DFT results

When the (202̄3)[12̄10] symmetric tilt grain boundary of hcp Zr is calculated with r²SCAN, the shortest Zr-Zr contact is 2.79 angstrom.